Simulation summary

Formula  System  Method  Average nearest-neighbor distance ⟨d_NN⟩ [angstrom]  min. F–1NN distance [angstrom]  Longest center-to-vertex distance in the F coordination polyhedron [angstrom]
γ-tin difluoride  +4.5% [001] uniaxial strain, lateral dimensions fixed  GGA-PBEsol  2.116  2.116  2.317